| Crystal | Space group | Case | Method | Remark | Result | observed |
|---|---|---|---|---|---|---|
| AsC2Hf4In | P-6m2, hexagonal | - | WC | - | DOS within ~0.2 eV of EF 0.405 states/eV per atom | - |
| Pt2Sn5 | R-3m | - | DFT (LDA) | - | DOS within ~0.2 eV of EF 0.376 states/eV per atom | - |
| CoCrMn2 | Fm-3m, cubic | (110)-plane biaxial strain: +2.4% | DFT (LDA) | doubtful | DOS within ~0.2 eV of EF 0.575 states/eV per atom; average electron speed at the Fermi level 2.743 10⁵ m/s; spin polarization near the Fermi level 31.64 %; maximum site-projected spin moment 2.094 μB; magnetocrystalline anisotropy energy E_MCA (positive favors an easy axis) -0.005 meV atom⁻¹; magneto-crystalline anisotropy energy (MAE) per volume (positive values favour an easy axis) -0.076 MJ/m³ | - |
| FeHf3Ni2 | P4/mmm, tetragonal | - | DFT-PBEsol | - | DOS within ~0.2 eV of EF 0.809 states/eV per atom | - |
| Al6FeZn2 | P-62m, hexagonal | - | DFT-PBEsol | - | DOS within ~0.2 eV of EF 0.421 states/eV per atom | - |
| Ag2CaGeS4 | I-42m, tetragonal | -1.5% strain along [001], no Poisson relaxation | DFT-PBEsol | - | DOS within ~0.2 eV of EF 0.016 states/eV per atom; strain energy 1.129 meV atom⁻¹; stress along the uniaxial loading direction (positive for tension) -1.044 GPa | - |
| Ag2Co2In3Sb3 | P3m1, trigonal | - | DFT-HSE06 | - | DOS within ~0.2 eV of EF 0.371 states/eV per atom | - |
| Mn2SeTe | Pmmn | - | rSCAN | not the ground state | DOS within ~0.2 eV of EF 0.157 states/eV per atom; spin polarization near the Fermi level 34.48 %; maximum site-projected spin moment 4.494 μB | - |
| BaPb6Zn | P4/mmm, tetragonal | at the lattice parameters of BaZnIn6 | HISS+SOC | doubtful | DOS within ~0.2 eV of EF 0.339 states/eV per atom | - |
| Ga5N4Sb | R3m, rhombohedral | - | SOGGA11 | - | DOS within ~0.2 eV of EF 0.108 states/eV per atom | - |
| CoPt3 | Pm-3m, cubic | uniaxial strain ε = +1% along [001] | MS-PBEl | - | DOS within ~0.2 eV of EF 1.370 states/eV per atom; average electron speed at the Fermi level 3.252 10⁵ m/s; spin polarization near the Fermi level -49.26 %; maximum site-projected spin moment 2.188 μB | unstrained CoPt3 (L1_2 ordered, Pm-3m): ordered moment = 1.64 μB (for Co, bulk, chemically ordered, polarized neutron scattering) |
| Ag6Au | R-3m, rhombohedral | at p = 2.5 GPa | WC | - | DOS within ~0.2 eV of EF 0.279 states/eV per atom | - |